Calculated properties

hybrid DFT (HSE06) predicts that KMgVBr6 [C2/c] has a theoretical least direct gap of 2.68 eV.
hybrid DFT (HSE06) predicts that NaCdBr₃ [#148] has a theoretical least direct gap of 4.32 eV, a theoretical band gap with spin-orbit coupling of 4.05 eV and a theoretical least direct gap with spin-orbit coupling of 4.17 eV.
hybrid DFT (HSE06) predicts that C₄H₁₁ClSi [#33] has a theoretical least direct gap of 6.86 eV and a theoretical band gap with spin-orbit coupling of 6.81 eV.
hybrid DFT (HSE06) gives ZnVO₃ [#2] a theoretical least direct gap of 3.12 eV.
r2SCAN+rVV10 gives CaCeAc2P4 [P2/m] a theoretical least direct gap of 0.28 eV and a theoretical band gap with spin-orbit coupling of 0.21 eV.
hybrid DFT (HSE06) predicts that RbTlGeO₂S [#2] has a theoretical least direct gap of 3.23 eV, a theoretical band gap with spin-orbit coupling of 2.93 eV and a theoretical least direct gap with spin-orbit coupling of 3.03 eV.
hybrid DFT (HSE06) gives C₆H₇O₃F [#1] a theoretical least direct gap of 6.84 eV and a theoretical band gap with spin-orbit coupling of 6.77 eV.
hybrid DFT (HSE06) predicts that NaBeCrS₃ [#63] has a theoretical least direct gap of 2.42 eV.
hybrid DFT (HSE06) predicts that Ca₂YRuO₆ [#14] has a theoretical least direct gap of 2.46 eV.
hybrid DFT (HSE06) predicts that C7H9CuMo3N5O10 [P21/m] has a theoretical least direct gap of 2.93 eV.
DFT (r2SCAN) predicts that Na₆WO₆ [#148] has a theoretical least direct gap of 3.43 eV and a theoretical band gap with spin-orbit coupling of 3.39 eV.
hybrid DFT (HSE06) predicts that K₂CaCl₄ [#55] has a theoretical least direct gap of 6.58 eV and a theoretical band gap with spin-orbit coupling of 6.56 eV.
hybrid DFT (HSE06) gives Na₂Y(CO₃)₂(OH) [#15] a theoretical least direct gap of 6.79 eV and a theoretical band gap with spin-orbit coupling of 6.73 eV.
hybrid DFT (HSE06) predicts that CsLuZnS₃ [#63] has a theoretical least direct gap of 3.74 eV and a theoretical band gap with spin-orbit coupling of 3.65 eV.
hybrid DFT (HSE06) gives CdMoPoO₆ [#113] a theoretical least direct gap of 4.32 eV, a theoretical band gap with spin-orbit coupling of 3.97 eV and a theoretical least direct gap with spin-orbit coupling of 4.16 eV.
hybrid DFT (HSE06) predicts that Cu₂HgIn₂S₅ [#8] has a theoretical least direct gap of 0.75 eV, a theoretical band gap with spin-orbit coupling of 0.74 eV and a theoretical least direct gap with spin-orbit coupling of 0.74 eV.